Computed values

The Al knock-on in Al$_2$O$_3$ (alumina) (corundum phase, 190 atoms, 0 K, recoil atom 6-fold coordinated by O, initial velocity ≈3° from antiparallel to the vector to one coordinating atom, 14° from the vector to another and 61° from the c direction, along a line passing 0.5 Å from the O atom 1.9 Å in front) was studied in r²SCAN molecular dynamics, where its largest single-atom E$_{kin}$ excluding the struck atom, following a recoil of 11.9 eV equals 4.6 eV, its largest single-atom E$_{kin}$ excluding the struck atom, following a recoil of 17.2 eV equals 7.4 eV, its largest single-atom E$_{kin}$ excluding the struck atom, following a recoil of 20.6 eV equals 9.4 eV, its largest single-atom E$_{kin}$ excluding the struck atom, following a recoil of 24.8 eV equals 11.6 eV, its largest single-atom E$_{kin}$ excluding the struck atom, following a recoil of 27.1 eV equals 13.1 eV and its largest single-atom E$_{kin}$ excluding the struck atom, following a recoil of 29.7 eV equals 14.5 eV.

polar orthorhombic (Pca21) HfO2 with In on 12.5% of the cation sites and compensating vacancies on 3.12% of the O sites (stress-free, one quasi-random Hf28In4O62 cell, uniform polarization reversal with oxygen crossing the cation planes, through Pbcm) was studied in GGA-PBEsol (remark: the same calculation in r2SCAN+rVV10 missed its lab check; real films switch at far lower fields), where its intrinsic coercive field from max. dE/dP along the path, forward switching equals 16.9 MV/cm and its E$_c$,int from the path's maximum slope, backward direction equals 17.4 MV/cm.

Ni_2 cluster on monolayer MoS$_2$ (adsorbed without reacting with the surface) was studied in rev-vdW-DF2 (remark: the same calculation in r2SCAN+rVV10 missed its lab check), where its energy of the heaped or upright form less the flat-lying form equals 1.96 eV.

Within PBE0-D3(BJ) on r²SCAN+rVV10 geometries, the reaction Si-N + H2O → Si-OH + H-N of one molecule with one Si-N bond in amorphous SiCN:H dielectric whose H atomic fraction is 21% (represented by Si$_{46}$N$_{32}$C$_{26}$H$_{28}$) (at one 1.79 Å bond picked for a low transition state and for a low product, with the attacked Si bonded to 1 H and 3 N, and the leaving N to 3 Si at angles of 89° and 120° to the bond) (remark: the glass is a bond-switching model; this glass's gap and easiest reactions may be those of defects) is found to have a theoretical zone-center band gap of the bare supercell before adding the molecule of 3.19 eV, a theoretical Γ-point band gap of the supercell in the pre-reaction complex of 3.21 eV and a theoretical Γ–Γ gap of the periodic cell in the product configuration of 3.30 eV.

Within HSE06 on r²SCAN geometries, an In atom (bonded to 6 O; 3.99 Å from the defect) at an O vacancy (charge 0; the missing O was bonded to 1 In and 2 Ga; nearest metals Ga at 2.0 Å, In at 2.1 Å, Ga at 2.3 Å, In at 2.4 Å and In at 3.2 Å) in amorphous ternary oxide containing indium and gallium in a mole ratio of 2 to 1 (remark: such values missed their lab check, which had only other elements; a learned potential made the glass) is found to have a C_Q (e²qQ/h) of ¹¹⁵In of -136 MHz.

A Zr atom (bonded to 3 N and 5 C, and to O of the surface) of intact adsorbed ZrCp(NMe2)3 on (2×2)-O/Ru(0001) (0.25 ML, hcp hollow) (surface coverage 0.99 nm⁻²) was studied in r²SCAN+rVV10, where its shortest Zr–N bond equals 2.10 Å, its length of the longest zirconium–nitrogen bond equals 2.40 Å, its shortest Zr–C bond equals 2.54 Å, its length of the longest zirconium–carbon bond equals 2.58 Å, its adsorbate–substrate bond distance d(Zr–O) equals 2.20 Å and its z coordinate relative to the highest non-hydrogen atom of the slab without adsorbate equals 2.1 Å.

An ordered monolayer of the carboxylic acid C19H38O2 (R-COOH → RCOO* + ½ H2, R = octadecyl) on (110) face of bare molybdenum (4.09 molecules/nm², 2 per cell) was studied in r²SCAN+rVV10 on rev-vdW-DF2 geometries (remark: this kind of calculation missed its lab check; such changes were mostly too negative; a carboxylate has bent over, and binds through its carbon too), where its work function difference (coated minus uncoated) equals -0.95 eV.

gaseous Al(N(CH3)2)2(MeCp) (10 Pa in N$_2$ diluent (100 Pa)) was studied in unimolecular rate theory on CCSD(T)//PBE0-D3(BJ) (remark: the same calculation in ωB97M-V missed its lab check on main-group rates), where its decadic logarithm of the maximum total rate coefficient for single-step unimolecular decomposition in s⁻¹ at 100 °C equals -12.0, its decadic logarithm of the maximum total rate coefficient for single-step unimolecular decomposition in s⁻¹ at 200 °C equals -5.9, its decadic logarithm of the maximum total rate coefficient for single-step unimolecular decomposition in s⁻¹ at 300 °C equals -1.6, its decadic logarithm of the maximum total rate coefficient for single-step unimolecular decomposition in s⁻¹ at 400 °C equals 0.7 and its lower bound on the temperature at which the total one-step unimolecular decomposition rate reaches 0.01 s⁻¹ equals 290 °C.

Within optB88-vdW//r²SCAN+rVV10, the reaction [CHO2]* + Hf(NMe2)4 → NMe2* + [CHO2]Hf(NMe2)3* (Hf(NMe2)4 = tetrakis(dimethylamido)hafnium) at a full inhibitor layer of HCOOH (bound by HCOOH → CHO2* + ½ H2; 7.4 per nm²), less one molecule per cell, on bare W(110) (1.48 nm² cell) (remark: not checked against measurements) is found to have a reaction energy to the adsorbed products, relative to the separated reactants of -0.42 eV.

the HF/β-Si$_3$N$_4$(10-10) adsorption system with site densities of 4.5 per nm² for NH$_2$ and 4.5 per nm² for NH (adsorbed as the whole molecule, 0.76 per square nanometre) was studied in r²SCAN+rVV10, where its smallest H-acceptor separation among adsorbate-donated F-H···N hydrogen bonds equals 1.43 Å and its maximum adsorption-induced F–H bond length change equals 0.124 Å.

Within PBE0-D3(BJ), gaseous Ga(iPr-fmd)3 (iPr-fmd: N,N'-diisopropylformamidinato) is found to have a closest Ga-N separation between the central atom and its ligands of 2.053 Å, a max. Ga-N bond length (central atom to ligand) of 2.102 Å, a q$_{IAO}$ of the central Ga of 0.86 e and a QTAIM atomic charge q(Ga) at the central atom of 1.85 e.

wurtzite AlN with Zn on 8.33% of the cation sites and O on 8.33% of the anion sites (zero external stress, random alloy modelled by one Al$_{44}$Zn$_4$N$_{44}$O$_4$ SQS) was studied in LDA (remark: not checked against measurements), where its lattice parameter a equals 3.096 Å and its lattice parameter c equals 4.962 Å.

Sc(cyclo[C(CH$_2$)CHCHCHCH])* → Sc* + cyclo[C(CH$_2$)CHCHCHCH]* on Al/Sc-terminated Al$_3$Sc(111) was studied in RPBE//rev-vdW-DF2 (remark: this method puts whole depositions too far uphill), where its Δ$_r$E for separately adsorbed species equals 1.44 eV.

Within dielectric-dependent r²SCAN hybrid on r²SCAN geometries, interstitial Cr at the 90° Shockley partial in Si [Fd-3m] (Burgers vector 1/6⟨112⟩, line along ⟨110⟩, glide plane (111), core structure: glide set, with the double-period reconstruction, one defect per 15.4 Å of line) (remark: the same calculation in r2SCAN missed its lab check) is found to have an E$_b$ to the dislocation (q = +1, E$_b$ > 0 attractive) of 0.45 eV.

A Zn atom (bonded to 4 O; 3.19 Å from the defect) at interstitial H (charge -1; as a hydroxyl; nearest metals Zn at 2.2 Å, Ga at 2.5 Å, Ga at 2.7 Å, In at 2.8 Å and Ga at 3.0 Å) in amorphous In-Ga-Zn-O (In:Ga:Zn = 1:3:2) was studied in r²SCAN (remark: such values missed their lab check; a learned potential made the glass; it may ionize in a larger cell; metals trap two of the electrons, and in HSE06 such forms are almost never as stable as charge +1; includes a lasting rearrangement of the glass), where its zinc-67 quadrupolar coupling C_Q equals 26.8 MHz and its EFG asymmetry parameter η equals 0.76.

Within PBE0-D3(BJ)/SMD//B3LYP-D4 with no outer waters and a literature proton hydration energy, the reaction [Ce(OH)(H$_2$O)$_7$]²⁺ ⇌ [Ce(OH)$_2$(H$_2$O)$_5$]⁺ + H$_2$O + H⁺ in aqueous solution (remark: the same calculation in ωB97M-V/SMD missed its lab check; the method's mean absolute error on like measurements is 4.1 log units) is found to have a pKa (25 °C) of 10.5.

Within rev-vdW-DF2, SiClI adsorbed on Si-terminated tetragonal WSi2(112) is found to have a q$_{ads}$ (Bader) of -0.11 e, a change in work function due to adsorption of one adsorbate per 1.24 nm² of 0.24 eV and a highest-frequency harmonic mode of the adsorbate of 500 1/cm.

the aqueous oxidation of the Si-H bond of SiH2(GeH3)-H (a cluster model of SiGe) by HO2⁻ (3 further explicit waters, etchant at 1 mol/L, multistep oxidation) was studied in DLPNO-CCSD(T)/CBS//B3LYP-D4 plus ωB97M-V/SMD solvation (remark: this method missed its lab check), where its overall free-energy barrier ΔG‡ (25 °C, largest climb from the reactants or any earlier minimum) equals 69.2 kJ mol⁻¹ and its log10 of the Eyring rate constant per bond (s⁻¹) at 25 °C and 1 M etchant equals 0.7.

Cu on N's site in MoN [Pnma] (rich limits set by the pure elements or spontaneous vacancies, ignoring other compounds) was studied in r²SCAN (remark: not checked against measurements; the perfect host can distort, which makes this less sure), where its Cu impurity formation energy in the Mo-rich limit, referenced to bulk Cu equals 4.03 eV and its Cu impurity formation energy in the N-rich limit, referenced to bulk Cu equals 5.06 eV.

Within ωB97M-V/SMD//B3LYP-D4, the second transition state in the aqueous cleavage of the B-O bond of B(OH)2-OSi(OH)3 (a cluster model of borosilicate glass) by HO2⁻ (keeping its O-O bond) (3 further explicit waters, etchant at 1 mol/L, associative path; at this point: B-O breaks) is found to have a B(central)–O(leaving) Wiberg index of 0.24, an intrinsic atomic orbital partial charge on the central boron atom of 0.90 e and an intrinsic atomic orbital (IAO) charge of the departing oxygen of -1.00 e.

Within r²SCAN+rVV10, the nonpolar orthorhombic Pbcn polymorph of Hf$_{0.5}$Zr$_{0.5}$O$_2$ at an Sc cation fraction of 6.25% and a compensating O-vacancy site fraction of 1.56% (zero external stress, random alloy modelled by one Hf$_{15}$Zr$_{15}$Sc$_2$O$_{63}$ SQS) is found to have a CN_eff(O) of 2.9 and a d$_{mean}$(O), bond length of 2.085 Å.

The reaction MoCl5 → MoCl5* (between the inhibitors) at a full inhibitor layer of butylphosphonic acid (bound by BuPO3H2 → PC4H10O3* + H*; 3.8 per nm²) on clean C54-TiSi$_2$(001) surface (supercell area of 1.57 nm²) was studied in rev-vdW-DF2//r²SCAN+rVV10 (remark: not checked against measurements; the adsorbed precursor is ionized, so this holds only at about one per cell; the slab has a lower form; the top may be a constrained point on the way into the layer), where its activation energy from the adsorbed state equals 0.31 eV.

Mg replacing Zr in t-zirconia was studied in HSE06 (remark: the host's gap may be too narrow), where its (0/2+) defect level above the top of the valence band equals 1.03 eV, its (0/2+) defect level below the bottom of the conduction band equals 4.71 eV, its (2-/0) defect level above the top of the valence band equals 1.68 eV and its (2-/0) defect level below the bottom of the conduction band equals 4.05 eV.

BFI⁺ formation from gas-phase BFI$_2$ (e⁻ + BFI$_2$ → BFI⁺ + I + 2e⁻) was studied in ωB97M-V//ωB97X-D3(BJ) (remark: not checked against measurements), where its thermodynamic threshold (T = 0 K) equals 10.70 eV.